r2SCAN+U gives CeU4O10 (space group I4/mmm) a m(Ce) of 0.54 Bohr magnetons.
r2SCAN+U predicts that rhombohedral Mg2Mn3O8 (space group No. 166) has a m(Mn) of 2.64 Bohr magnetons.
r2SCAN+U+rVV10 predicts that Cr2AmF12 (space group P-1) has a m(Cr) of 1.51 Bohr magnetons and a m(Am) of 4.63 Bohr magnetons.
r2SCAN+U+rVV10 gives CrOBr2 (space group Immm) a m(Cr) of 1.87 Bohr magnetons, a m(O) of -0.30 Bohr magnetons and a m(Br) of -0.05 Bohr magnetons.
r2SCAN+U gives Ba2Cu3O4F2 (space group I4/mmm) a m(O) of 0.09 Bohr magnetons.
DFT-r2SCAN gives orthorhombic Ni3Pt4Cu (space group No. 51) a m(Cu) of 0.04 Bohr magnetons.
DFT-r2SCAN gives tetragonal Fe2CoZnN (space group No. 123) a m(Fe) of 2.27 Bohr magnetons, a m(Co) of 1.26 Bohr magnetons, a m(Zn) of -0.12 Bohr magnetons and a m(N) of 0.05 Bohr magnetons.
DFT-r2SCAN gives Ni2IrB (space group Cmcm) a m(Ni) of 0.25 Bohr magnetons and a m(Ir) of 0.19 Bohr magnetons.
DFT-r2SCAN predicts that double perovskite Sr2YIrO6 (space group No. 225) has a m(Ir) of 0.86 Bohr magnetons and a m(O) of 0.12 Bohr magnetons.
DFT-r2SCAN gives orthorhombic CeEu2Si4 (space group No. 71) a m(Ce) of -0.89 Bohr magnetons and a m(Eu) of 6.82 Bohr magnetons.
DFT-r2SCAN predicts that NaTcMnAs2 (space group I-4m2) has a m(Tc) of 0.06 Bohr magnetons, a m(Mn) of 3.38 Bohr magnetons and a m(As) of -0.08 Bohr magnetons.
DFT-r2SCAN gives RhPd2Ag (space group R-3m) a m(Rh) of 1.18 Bohr magnetons and a m(Pd) of 0.33 Bohr magnetons.
r2SCAN+U+rVV10 gives tetragonal Rb2CuMnBr6 (space group No. 139) a m(Cu) of -0.40 Bohr magnetons and a m(Mn) of 4.35 Bohr magnetons.
r2SCAN+rVV10 predicts that monoclinic NaCa2PuBr8 (space group No. 10) has a m(Pu) of 4.80 Bohr magnetons.
DFT-r2SCAN gives trigonal NaCuGaF6 (space group No. 163) a m(Cu) of 0.79 Bohr magnetons.
DFT-r2SCAN predicts that Ti5WMn6 (space group Cmmm) has a m(W) of -0.48 Bohr magnetons.
DFT-r2SCAN predicts that rhombohedral Ti3RuTe6 (space group No. 148) has a m(Ru) of 0.18 Bohr magnetons and a m(Te) of -0.05 Bohr magnetons.
DFT-r2SCAN gives orthorhombic Co2NiPt3 (space group No. 65) a m(Ni) of 0.97 Bohr magnetons.
DFT-r2SCAN predicts that EuPO4 (space group P21/c) has a m(Eu) of 6.01 Bohr magnetons.
r2SCAN+U gives cubic Cs3CeF6 (space group No. 225) a m(Ce) of 0.93 Bohr magnetons.
DFT-r2SCAN predicts that monoclinic NaEu(SO4)2 (space group No. 11) has a m(Eu) of 6.00 Bohr magnetons.
DFT-r2SCAN gives monoclinic CsNaPuO3 (space group No. 11) a m(Pu) of 3.51 Bohr magnetons.
DFT-r2SCAN gives CeSbOSe2 (space group P21/m) a m(Ce) of 0.82 Bohr magnetons.
DFT-r2SCAN predicts that Cu3Au-type La3In has a m(La) of 0.20 Bohr magnetons.
r2SCAN+rVV10 predicts that monoclinic Rb3Ca2CuCl9 (space group No. 12) has a m(Cu) of 0.63 Bohr magnetons.
DFT-r2SCAN gives tetragonal Hf4MnFe3 (space group No. 123) a m(Mn) of 2.87 Bohr magnetons.
r2SCAN+U predicts that monoclinic Nb3VO8 (space group No. 8) has a m(V) of 1.92 Bohr magnetons.
DFT-r2SCAN predicts that hexagonal Sc6NiSb2 (space group No. 189) has a m(Ni) of 0.27 Bohr magnetons and a m(Sb) of -0.03 Bohr magnetons.
DFT-r2SCAN gives cubic K2NiFe(CN)6 (space group No. 225) a m(Ni) of 1.68 Bohr magnetons and a m(N) of 0.03 Bohr magnetons.
DFT-r2SCAN gives orthorhombic ZrFe4Ge2 (space group No. 58) a m(Zr) of -0.14 Bohr magnetons and a m(Ge) of -0.03 Bohr magnetons.
r2SCAN+U predicts that Cs2NaPuBr6 (space group Fm-3m) has a m(Pu) of 4.79 Bohr magnetons.
r2SCAN+rVV10 gives triclinic C12H20CuN10O6 (space group No. 2) a m(Cu) of 0.67 Bohr magnetons.